Computed values

| crystal | space group | system | theory | result | experiment |
|---|---|---|---|---|---|
| (100)-oriented NbRhSi surface | Pnma | Rh termination above Si and, on the other side, Nb termination above Nb | r²SCAN | mean surface energy 2.95 J/m²; mean tensile surface stress averaged over directions 3.1 N/m | - |
| (110)-oriented CuHg2GaTe4 surface | I-4 | Te termination above HgGa and, on the other side, Te termination above CuHg | r2SCAN+rVV10 | mean surface energy 0.41 J/m²; mean tensile surface stress averaged over directions 0.3 N/m | - |
| (001)-oriented InSb2S4Cl surface | C2/m | S termination above In and, on the other side, SbS termination above S | r2SCAN+rVV10 | mean surface energy 0.34 J/m²; mean tensile surface stress averaged over directions 0.6 N/m | - |
| (01-12)-oriented Ti4SnS8 surface | R-3m | 2 S termination above 2 Ti and, on the other side, 2 S termination above Ti2Sn | r²SCAN | mean surface energy 0.35 J/m²; mean tensile surface stress averaged over directions 0.4 N/m | - |
| (103)-oriented SrCu2GeSi surface | I4mm | Cu termination above Si and, on the other side, Cu termination above Ge | r²SCAN | mean surface energy 0.93 J/m²; mean tensile surface stress averaged over directions -0.3 N/m | - |
| (100)-oriented B2 ScIr surface | Pm-3m | Sc termination above Ir and, on the other side, Ir termination above Sc | r²SCAN | mean surface energy 2.72 J/m²; mean tensile surface stress averaged over directions 0.2 N/m | - |
| (100)-oriented half-Heusler TiFeSb surface | - | Fe termination above TiSb and, on the other side, TiSb termination above Fe | r²SCAN | mean surface energy 1.60 J/m²; mean tensile surface stress averaged over directions 1.5 N/m | - |
| (20-1)-oriented Mo2As3 surface | C2/m | As termination above As and Mo and, on the other side, As termination above Mo and Mo | r²SCAN | mean surface energy 1.44 J/m²; mean tensile surface stress averaged over directions 1.5 N/m | - |
| B2 NiAl | Pm-3m | (100) surface, ending in Al over Ni and, on the other side, ending in Ni over Al | r²SCAN | mean surface energy 2.60 J/m²; mean tensile surface stress averaged over directions 2.2 N/m | - |
| (001)-oriented Sr2Rh3IrSb4 surface | P-4m2 | half a plane of Sr termination above Rh and, on the other side, half a plane of Sr termination above Sb | r²SCAN | mean surface energy 1.04 J/m²; mean tensile surface stress averaged over directions 0.2 N/m | - |
| (10-11)-oriented Mn5Si3-type Zr5Si3 surface | - | Si termination above Zr and, on the other side, 2 Zr termination above Si | r²SCAN | mean surface energy 2.10 J/m²; mean tensile surface stress averaged over directions 1.7 N/m | - |
| CuRhSnS4 | Imma | (001) surface, ending in 2 S over 2 Sn and, on the other side, ending in Cu over Rh2S4 | r²SCAN | mean surface energy 0.77 J/m²; filled surface states above valence top 0.39 eV; mean tensile surface stress averaged over directions 0.5 N/m | - |
| (10-11)-oriented hexagonal barium titanium selenide surface | - | BaSe termination above Ti and, on the other side, 2 Se termination above Ti | r2SCAN+rVV10 | mean surface energy 0.55 J/m²; mean tensile surface stress averaged over directions 0.7 N/m | - |
| (011)-oriented Ti3Mn2RuSi3 surface | Amm2 | Ti termination above Si and Ru and, on the other side, Ti termination above Si and Mn | r²SCAN | mean surface energy 2.59 J/m²; mean tensile surface stress averaged over directions 2.0 N/m | - |
| (110)-oriented α′-digallium trisulfide surface | Cc | S termination above S and Ga and, on the other side, S termination above Ga and S | r²SCAN | mean surface energy 0.55 J/m²; mean tensile surface stress averaged over directions 0.1 N/m | - |
| (010)-oriented Sr2HfS4 surface | Pbam | Sr termination above S and, on the other side, S termination above Hf | r2SCAN+rVV10 | mean surface energy 0.79 J/m²; filled surface states above valence top 0.14 eV; mean tensile surface stress averaged over directions 0.3 N/m | - |
| CuGePSe | R3m | (01-12) surface, ending in CuGe over PSe and, on the other side, ending in PSe over CuGe | r²SCAN | mean surface energy 0.51 J/m²; mean tensile surface stress averaged over directions 1.4 N/m | - |
| (10-1)-oriented Sb3AsTe6 surface | P2_1/m | Te termination above Sb, Te and Sb and, on the other side, Te termination above As, Te and Sb | r2SCAN+rVV10 | mean surface energy 0.25 J/m²; mean tensile surface stress averaged over directions 0.2 N/m | - |
| (010)-oriented BiFeOTe2 surface | P1 | Te termination above Te and 2 Fe and, on the other side, O termination above 2 Bi | r²SCAN | mean surface energy 0.40 J/m²; mean tensile surface stress averaged over directions 0.4 N/m | - |
| Co5Ga6 | Immm | (101) surface, ending in Co over 2 Ga and, on the other side, ending in 2 Ga over 2 Co, 2 Ga and 2 Co | r²SCAN | mean surface energy 1.75 J/m²; mean tensile surface stress averaged over directions 0.8 N/m | - |
| (10-11)-oriented ScZrNi4Al2 surface | P-6m2 | half a plane of Al termination above Sc and, on the other side, half a plane of Al termination above Zr | r²SCAN | mean surface energy 2.15 J/m²; mean tensile surface stress averaged over directions 1.4 N/m | - |
| (100)-oriented LaIr2 surface | Fd-3m | La termination above 2 Ir and, on the other side, 2 Ir termination above La | r²SCAN | mean surface energy 1.86 J/m²; mean tensile surface stress averaged over directions 2.0 N/m | - |
| ScNiRu | Imma | (001) surface, ending in 2 Ni over Sc and, on the other side, ending in Sc over 2 Ru | r²SCAN | mean surface energy 2.17 J/m²; mean tensile surface stress averaged over directions 2.2 N/m | - |
| (10-10)-oriented Y2Ni12P7 surface | P-6 | NiP termination above Ni and, on the other side, Ni termination above P and Y | r²SCAN | mean surface energy 1.36 J/m²; mean tensile surface stress averaged over directions 1.2 N/m | - |
| ZnBeTe2 | Pmn21 | (122) surface, ending in Te over Zn2Be2Te2 | r2SCAN+rVV10 | mean surface energy 0.49 J/m²; empty surface states below conduction bottom 0.22 eV; mean tensile surface stress averaged over directions 0.4 N/m | - |
| (11-20)-oriented Sc3Ni2RhSn3 surface | P-62m | 2 Sc termination above Sn and, on the other side, Sc termination above Ni2Rh | r²SCAN | mean surface energy 1.61 J/m²; mean tensile surface stress averaged over directions 0.0 N/m | - |
| (100)-oriented Sr2CoTaO6 surface | Fm-3m | Sr2O2 termination above CoTaO4 and, on the other side, CoTaO4 termination above Sr2O2 | r2SCAN+U | mean surface energy 1.44 J/m²; filled surface states above valence top 0.83 eV; empty surface states below conduction bottom 0.27 eV; mean tensile surface stress averaged over directions 2.4 N/m | - |
| Hf7ZrO16 | P1 | (001) surface, ending in 2 O over 2 O, 2 Hf, 2 Hf, 2 O, 2 O, 2 O, 2 O and HfZr and, on the other side, ending in 2 O over 2 O, 2 Hf and HfZr | r²SCAN | mean surface energy 1.69 J/m²; filled surface states above valence top 0.45 eV; empty surface states below conduction bottom 0.30 eV; mean tensile surface stress averaged over directions 2.0 N/m | - |
| La2Ni3 | Cmce | (001) surface, ending in Ni over La and, on the other side, ending in La over 2 Ni | r²SCAN | mean surface energy 1.19 J/m²; mean tensile surface stress averaged over directions 1.8 N/m | - |
| (110)-oriented silicon(IV) oxide surface | Cc | O termination above Si and, on the other side, O termination above SiO | r²SCAN | mean surface energy 2.03 J/m²; filled surface states above valence top 3.06 eV; empty surface states below conduction bottom 1.20 eV; mean tensile surface stress averaged over directions 0.7 N/m | SiO2 (phase not stated): mean surface energy 0.307 J/m² (silica) |
| (001)-oriented Ba5Cd2Sb4O2 surface | C2/m | Cd termination above Sb and, on the other side, Ba termination above O | r2SCAN+rVV10 | mean surface energy 0.57 J/m²; mean tensile surface stress averaged over directions 0.1 N/m | - |
| Sr6Mg23 | Fm-3m | (100) surface, ending in 4 Mg over 4 Mg and Sr and, on the other side, ending in Sr4Mg3 over 4 Mg | r²SCAN | mean surface energy 0.66 J/m²; mean tensile surface stress averaged over directions 0.3 N/m | - |